Calculated properties

crystal  space group  case  method  specific surface energy [J/m²]
Cd5S3SeTe(11-20) slab  R3m  4.2 Å film  PET-OMat-S (machine-learned potential)  0.20